Calculated properties

RhCl(CO)2···CH3CH2OH precursor complex on the gas-phase protolysis pathway to Rh(CH3CH2O)(CO)2 + HCl, singlet / ωB97M-V//ωB97X-D3(BJ) (remark: not checked against measurements) / ΔH_298 with respect to the isolated reactants: -123.8 kJ mol⁻¹
amorphous SiO2 with 1.4 free OH per nm², reaction Si(OiPr)2* + iPrOH(g) → Si(OiPr)3* + H* (on O) at a top Si atom (originally bonded to 4 O), 1.45 nm² cell / HSE06-D3(BJ)//r²SCAN+rVV10 (remark: not checked against measurements; a state may be metastable; another Si also takes a fifth neighbour, which the equation doesn't show; one patch of a glass that a learned potential made; the site is in a strained three-membered ring; the surface is metastable, as it has a lower form) / reaction energy of the ligand uptake step: -0.66 eV
amorphous In-Ga-Zn oxide (In:Ga:Zn = 2:3:1), mean spectrum of 8 random O atoms, defect-free, quenched sample 6, 1 eV broadening, energy scale calibrated to ZnO's measured peak / LAK with a full core hole on r²SCAN geometries (remark: not checked against measurements; a learned potential made the glass) / O K-edge XAS cross section at the maximum of the sole peak: 1.06 Mb
bare TiN(100), one impact of a neutral 5 eV H atom, incident along the normal, aimed at a point 0.1 Å from the highest Ti atom, on a line that passes 0.10 Å from Ti 0.2 Å below the top and 0.10 Å from N 2.2 Å below the top, slab at 0 K, depths below the host's highest atom, negative above it / r²SCAN molecular dynamics (remark: one trajectory, not a mean; leaves out the loss to the electrons, which may be larger) / depth of the projectile at t = 11 fs: -2.22 Å
Si-Si bond oxidation step with ClO⁻(aq) for SiF2-Si on a (100)-like edge of a ten-atom cage cluster cut from bulk Si and terminated with H, 3 further explicit waters, etchant at 1 mol/L, one-step oxidation / PBE0-D3(BJ)/SMD//B3LYP-D4 (remark: this method missed its lab check) / Gibbs free energy of association of the separated reactants into the reactant complex at 25 °C: 43.9 kJ mol⁻¹ / Gibbs free energy of the product complex relative to the separated reactants at 25 °C: -440.0 kJ mol⁻¹
wurtzite AlN (P63mc), S on N's site next to a vacancy of N, charge -1, spin 1/2, about C1 symmetry, nucleus: Al with 3 N at 1.94 to 1.97 Å, with the most spin / r²SCAN on HSE06 geometries (remark: the isotropic part lacks core polarization) / ²⁷Al Fermi contact coupling A_iso: 359 MHz / axial part b of the aluminum-27 hyperfine interaction (A∥ = A_iso + 2b): 18.0 MHz
the reaction Rh(C2H4)2(Cp)* → Rh(C2H4)2* + (Cp)* on Rh(211) precovered with 7.9 O per nm², 1.78 nm² cell / harmonic transition-state theory on rev-vdW-DF2 (remark: this method missed its lab check on clean surfaces' barriers; the layer rearranges into a higher form than its reference, and a lower one may exist; only an estimate, as no saddle converged; may be too fast, as any rise to the separated fragments isn't counted) / log10 of the reactive sticking coefficient at 300 °C, neglecting site blocking by the layer: 0.0
HfH(CH3O)3 + AlH3 → HfH2(CH3O)2 + AlH2(CH3O) (gas-phase ligand exchange) / ωB97M-V//ωB97X-D3(BJ) (remark: not checked against measurements) / ΔH_rxn at 298 K: 44.4 kJ mol⁻¹ / ΔG of reaction at 100 °C and 1 bar: 31.2 kJ mol⁻¹ / ΔG of reaction at 200 °C and 1 bar: 26.5 kJ mol⁻¹ / ΔG of reaction at 300 °C and 1 bar: 21.5 kJ mol⁻¹ / ΔG of reaction at 400 °C and 1 bar: 16.4 kJ mol⁻¹
Pd(111) surface, no adsorbates or surface termination groups, reaction N2H4 → NH2* + NH2* (dissociative adsorption), 1.05 nm² cell / transition-state theory on RPBE//r²SCAN+rVV10 (remark: r2SCAN+rVV10 missed its lab check on barriers; its electronic state is in doubt) / log10 k_ads→TS (k in s⁻¹) at 100 °C: 0.8 / log10 k_ads→TS (k in s⁻¹) at 200 °C: 3.3 / log10 k_ads→TS (k in s⁻¹) at 300 °C: 5.0 / log10 k_ads→TS (k in s⁻¹) at 400 °C: 6.2
amorphous Ga-Zn oxide (Ga:Zn = 2:1), Ga atom (with a share of the trapped electrons; neighbours O at 1.88, 1.99, 2.09 and 2.12 Å; nearest metal Ga at 2.52 Å; 2.5 Å from the defect) at interstitial H (charge -1; as a hydroxyl; nearest metals Ga at 2.4 Å, Ga at 2.5 Å, Ga at 2.6 Å, Ga at 2.8 Å and Zn at 3.0 Å) / r2SCAN (remark: not checked against measurements; a learned potential made the glass; metals trap two of the electrons; includes a lasting rearrangement of the glass; without the cell's charged background, about 0.2 eV higher per unit of positive charge; with the core hole its sign may differ) / initial-state Ga 1s core-level binding energy shift relative to the Ga average in the defect-free film: 0.09 eV / initial-state Ga 1s core-level shift (CLS) from the same atom's binding energy in the pristine structure: 0.19 eV
fluorinated β-Ga2O3 (010) surface with an F coverage of 11.6 nm⁻², ligand transfer F* + SiCl(CH3)3 → Cl* + SiF(CH3)3, which hands Cl to a top Ga atom (originally bonded to 3 F and 2 O), 1.37 nm² cell / r²SCAN+rVV10 (remark: the surface is metastable, as it has a lower form) / difference in zero-point energy between the transition state and the adsorbed state (TS minus adsorbed): -0.01 eV / change in zero-point energy from the separated reactants to the transition state: -0.01 eV / zero-point energy contribution to the adsorption energy prior to reaction: 0 eV / ΔE_ZPE for the reaction, from isolated reactants to isolated products: 0.02 eV
GaAs(110) with one OH on each top Ga and one H on each top As, etch step *Ga + *OH + HCl(g) → *Ga-Cl + H2O(g) (HCl turning OH into H2O), 1.35 nm² cell / r²SCAN+rVV10 (remark: not checked against measurements; a higher saddle may lie on the way; the saddle covers only a later part of the step; the surface is metastable, as it has a lower form) / reaction barrier with respect to the path's starting point: 0.09 eV / transition-state energy relative to the separated reactants: -0.81 eV / overall barrier including desorption (largest rise from any state to a later one): 0.54 eV
MoN (Pnma), platinum diffusing by the vacancy mechanism, on Mo's site, paired with a vacancy of Mo, axes b < c < a / r2SCAN (remark: not checked against measurements; the perfect host can distort, which makes this less sure; a structure wasn't relaxed in its final electronic state) / solute–vacancy binding energy (positive = attractive): 0.92 eV
the gas-phase reaction Zr(NMe2)3(Me-amd) → Zr(NMe2)3 + Me-amd, Me-amd: N,N'-dimethylacetamidinato / a collision-limit estimate on CCSD(T)//PBE0-D3(BJ) (remark: not checked against measurements; the program warned about an electronic state) / common logarithm of an upper bound on the high-pressure-limit rate constant in s⁻¹ at 200 °C: -29.9 / common logarithm of an upper bound on the high-pressure-limit rate constant in s⁻¹ at 300 °C: -21.2 / common logarithm of an upper bound on the high-pressure-limit rate constant in s⁻¹ at 400 °C: -15.1
cubic Y2O3 (Ia-3), N on O's site next to N on O's site, charge +2, spin 1, about C2 symmetry, nucleus: O with 4 Y at 2.20 to 2.35 Å, 4.61 Å from the atom with the most spin, mean of 2 alike / r²SCAN on HSE06 geometries (remark: in a test radical the isotropic part was over 25% off the all-electron value) / isotropic hyperfine parameter a for ¹⁷O: -1.25 MHz / anisotropic part b of the ¹⁷O hyperfine interaction (A∥ = a_iso + 2b): -0.41 MHz
amorphous Ga-Zn-O with Ga:Zn = 1:1, Ga atom (bonded to 4 O; to 5 O without the defect; 2.33 Å from the defect) at interstitial H (charge +1; as a hydroxyl; nearest metals Ga at 2.3 Å, Ga at 2.3 Å, Zn at 2.4 Å, Ga at 2.7 Å and Zn at 3.0 Å) / r2SCAN (remark: not checked against measurements; a learned potential made the glass; includes a lasting rearrangement of the glass; without the cell's charged background, about 0.2 eV higher per unit of positive charge; with the core hole its sign may differ) / initial-state Ga 1s core-level binding energy shift relative to the Ga average in the defect-free film: 0.31 eV / initial-state Ga 1s core-level shift (CLS) from the same atom's binding energy in the pristine structure: 0.11 eV
(001)-oriented polar orthorhombic ZrO2 (space group Pca2_1) between short-circuited (110)-oriented tungsten electrodes, 8 cation planes thick, bcc W strained to fit the film, abrupt single-domain model, polarization counted from cubic fluorite, with 1 O added for each outermost cation at its top interface / TASK on r²SCAN+rVV10 geometries (remark: not checked against measurements) / Δ[(φn,top + φn,bottom)/2] between polarization states (up − down): -0.61 eV
SiH2Cl2* → SiHCl2* + H* elementary reaction on Si-terminated PtSi ((011) facet, axes b < a < c) with an F precoverage of 5.1 per nm², 1.58 nm² cell / r²SCAN+rVV10//rev-vdW-DF2 (remark: the same calculation in rev-vdW-DF2 missed its lab check on clean surfaces' barriers; it binds differently on the clean surface) / transition-state destabilization relative to the clean surface, both energies referenced to the gas (positive = less stable): 0.14 eV
HfSe2 (P-3m1), (10-10) surface, 1T polytype, 16.2 Å slab, relaxed in the 1×1 cell, cut between atomic planes 1.08 Å apart, with Se outermost on both sides, for the Hf atom 1.41 Å below the outermost atom / r²SCAN+rVV10 / z − z_bulk (z along the outward surface normal): -0.09 Å / in-plane shift Δr∥ from the bulk lattice site: 0.28 Å / net Bader charge: 1.99 e / d_min(Hf-Se): 2.551 Å
zinc-blende AlP, La_Al, neutral, 1e20 defects/cm³ / PBEsol (partly with r²SCAN force constants) + T-matrix and Boltzmann transport (remark: the same calculation in r2SCAN missed its lab check; from a small supercell, whose images affect the defect strongly) / average phonon-defect scattering rate at 1 THz: 250 ns⁻¹ / average phonon-defect scattering rate at 1.5 THz: 37 ns⁻¹ / average phonon-defect scattering rate at 2 THz: 31 ns⁻¹ / average phonon-defect scattering rate at 3 THz: 100 ns⁻¹ / average phonon-defect scattering rate at 4 THz: 81 ns⁻¹ / average phonon-defect scattering rate at 6 THz: 64 ns⁻¹
bare (111)-oriented platinum surface, ordered monolayer of the carboxylic acid C13H23F3O2 (R-COOH → RCOO* + ½ H2, R = 12,12,12-trifluorododecyl), 5 molecules per nm², 1 per cell / optB88-vdW on rev-vdW-DF2 geometries (remark: not checked against measurements; noisy by about 0.05 eV) / Φ_bare: 5.99 eV
gaseous Pd(acac), name: (acetylacetonato)palladium / binary-encounter-Bethe (BEB) theory on G0W0 levels//ωB97X-D3(BJ) (remark: not checked against measurements) / σ_ion (total, electron impact, 10 eV): 0.591 Å² / σ_ion (total, electron impact, 12 eV): 1.86 Å² / σ_ion (total, electron impact, 15 eV): 4.29 Å² / σ_ion (total, electron impact, 20 eV): 9.18 Å² / σ_ion (total, electron impact, 30 eV): 16.1 Å² / σ_ion (total, electron impact, 50 eV): 21.9 Å²
interstitial B at the coincidence interface of tetragonal WSi2(110) with N-terminated TiN(111), one solute atom per 0.71 nm², matched at 4:9 surface cells, rotated by 0.2°, TiN strained by 1.2% and 0.4% / RPBE (remark: not checked against measurements; an idealized interface, with no sites tried inside the TiN) / segregation energy at the most stable site, relative to an interstitial site in bulk WSi2 (negative = favourable): -2.48 eV
gas-phase abstraction pathway from SiF4 + SiCl3 to SiF3 + SiCl3F / ωB97X-D3(BJ) / Δ‡S at 298 K and 1 bar (doublet PES, referenced to separated reactants): -149.3 J/(mol K) / ZPE(TS) − ΣZPE(isolated reactants) for the doublet path: 0.2 kJ mol⁻¹